| Formula | Space group | Case | Functional | Remark | Result |
|---|---|---|---|---|---|
| La2PoTe | P4/mmm | - | AM05+SOC | doubtful: it includes the strain energy of another functional's geometry | LaPo–LaTe mixing energy (Fm3̄m endmembers as reference) 8.828 meV atom⁻¹ |
| Pt₅AlSi | P4/mmm, no. 123 | point defect Ga(Al), 1 out of 4 | PET-MAD-S 1.6 (machine-learned potential) | - | ΔE_sub 1.11 eV |
| RuCuAl₂ | Fm3̄m, no. 225 | - | r2SCAN | - | DOS near E_F (about ±0.2 eV) 0.381 states/eV per atom; average band velocity magnitude at E_F 7.195 10⁵ m/s |
| LiBaInCl₆ | P312, no. 149 | - | HSE06 | - | computed direct gap E_g,dir 5.245 eV |